First-principles data

formula & symmetry & case & functional & remark & ionization potential [eV] & observed \\
\hline
Bi1 Ni1 O6 Te1 & No. 163 & (10$\bar{1}$2) slab, 2 O termination above 2 O and NiTe, from the bulk band edges & HSE & - & 7.5 & - \\
HgCdO2 & C2/m & (31-1) surface, ending in O over HgCd, from the bulk band edges & r²SCAN & - & 5.4 & - \\
Ca$_3$N$_2$ (calcium nitride) & No. 206 & (110) slab, Ca$_2$N termination above Ca$_2$N$_2$, from the bulk band edges & r²SCAN & - & 3.1 & - \\
BaTa$_2$O$_6$ (barium metatantalate) & No. 55 & (010) slab, half a layer of Ba termination above O, from the bulk band edges & HSE & - & 6.7 & - \\
half-Heusler ErPtSb & - & (100) slab, ErSb termination above Pt, from the bulk band edges & r²SCAN & 4f levels left out & 3.5 & - \\
fergusonite lutetium niobate & - & (010) slab, 2 O termination above Lu, from the bulk band edges & HSE & - & 8.6 & - \\
As1 Ga1 Se5 Sr2 & No. 36 & (010) slab, half a layer of Se termination above Se, from the bulk band edges & HSE & - & 6.0 & - \\
V(PO$_4$)F (vanadium fluorophosphate) & No. 15 & (11$\bar{1}$) slab, half a layer of O termination above P, half a layer of O and 2 O, from the bulk band edges & HSE & - & 11.1 & - \\
Bi6 Cr2 O15 & No. 37 & (110) slab, O termination above Cr, O, O, O, Bi, O and Bi, from the bulk band edges & r²SCAN & - & 8.1 & - \\
Bi1 O7 Y3 & No. 2 & (102) slab, 3 O termination above 3 O and O, from the bulk band edges & r²SCAN & - & 6.7 & - \\
CaPtF$_6$ (calcium hexafluoroplatinate) & No. 148 & (01$\bar{1}$2) slab, F termination above 2 F, from the bulk band edges & r²SCAN & - & 8.5 & - \\
Bi1 O4 Zr1 & No. 2 & (001) slab, O termination above BiO, from the bulk band edges & HSE & - & 6.7 & - \\
SiTe$_2$ (silicon ditelluride) & No. 122 & (001) slab, Si termination above 2 Te, from the bulk band edges & r2SCAN+rVV10 & - & 5.7 & - \\
Ag2 Cr2 Ni1 S6 & No. 12 & (11$\bar{1}$) slab, S termination above AgCr, from the bulk band edges & HSE & - & 6.5 & - \\
Ag1 F6 Mg1 Ni1 & No. 15 & (001) slab, Ag termination above 3 F, from the bulk band edges & HSE & - & 7.7 & - \\
C3 Co1 N3 Sr3 & No. 176 & (0001) slab, C3 Co1 N3 Sr3 termination above C3 Co1 N3 Sr3, from the bulk band edges & HSE & - & 2.8 & - \\
BaPtO₃ & P6₃mc, hexagonal & (213̄0) surface plane, top layer O, then O, Ba and O, from the bulk band edges & r²SCAN & - & 4.9 & - \\
MgHg3Se4 & P-43m & (210) surface, ending in half a plane of Hg over half a plane of Se, Mg (out of MgHg) and 2 Se, from the bulk band edges & HSE & - & 5.8 & - \\
F6 Mg1 Sn1 Zn1 & No. 149 & (10$\bar{1}$0) slab, half a layer of SnF$_2$ termination above Zn, from the bulk band edges & r²SCAN & - & 6.3 & - \\
Br1 Li6 O5 P1 & No. 216 & (110) slab, 2 Li termination above O, from the bulk band edges & r²SCAN & - & 6.2 & - \\
Ba2 In1 Sb1 Se5 & No. 36 & (100) slab, Ba2 In1 Sb1 Se5 termination above Ba2 In1 Sb1 Se5, from the bulk band edges & HSE & - & 4.8 & - \\
YOF & Pnma & (100) surface, ending in F over Y, from the bulk band edges & HSE & - & 8.0 & - \\
W3MoS8 & P-6m2 & (0001) surface, ending in S over W, S, S, W, S, S and W, from the bulk band edges & r2SCAN+rVV10 & - & 5.3 & - \\
CsAuCl$_4$ (cesium tetrachloroaurate(III)) & No. 15 & (111) slab, Cl termination above Cl, Cl, Cl and Cs, from the bulk band edges & r2SCAN+rVV10 & - & 7.4 & - \\
As4 Ga2 Si1 Zn1 & No. 121 & (110) slab, ZnSiAs$_2$ termination above Ga$_2$As$_2$, from the bulk band edges & HSE & - & 5.4 & - \\
CoSbS (cobalt antimony sulfide) & No. 198 & (110) slab, 2 Sb termination above CoSbS, from the bulk band edges & HSE & - & 5.0 & - \\
Ga$_2$Te$_5$ (digallium pentatelluride) & No. 87 & (100) slab, Te termination above Te and Ga$_2$Te, from the bulk band edges & HSE & - & 5.9 & - \\
Cd2GeAs4 & Pnma & (001) surface, ending in 2 As over 2 Cd, from the bulk band edges & HSE & - & 4.8 & - \\
rhabdophane-type lanthanum orthophosphate & - & (10$\bar{1}$0) slab, 2 O termination above 2 O and La$_2$P$_2$, from the bulk band edges & r²SCAN & - & 7.6 & - \\
Ag2Ga2Te3Se & C2 & (110) surface, ending in Ag over Te, from the bulk band edges & r2SCAN+rVV10 & - & 5.2 & - \\
Ca2ZnSi2O7 & P-421m & (110) surface, ending in Ca over 2 O, from the bulk band edges & HSE & - & 7.1 & - \\
pyrite-type stannic oxide & No. 205 & (100) slab, O termination above Sn, from the bulk band edges & HSE & - & 9.1 & SnO2 (P42/mnm): ionisation energy = 7.9 eV \\